When C on O's site next to C on O's site in alpha-quartz SiO2 (P3221) (charge -1, spin 1/2, about C1 symmetry, nucleus: O with 2 Si at 1.59 to 1.63 Å, 3.66 Å from the atom with the most spin) is calculated with HSE06, the l = 1 component of the spin population in the atom's PAW sphere is 0.007 electrons.
We ran HSE06 on Ni on Hf's site in monoclinic HfO2 (P21/c) (charge -1, spin 1/2, about C1 symmetry, nucleus: O with 3 Hf at 2.09 to 2.20 Å and 1 Ni at 2.16 Å, 2.16 Å from the atom with the most spin) (remark: the ground state is unsure) and found that its l = 1 component of the spin population in the atom's PAW sphere is 0.045 electrons.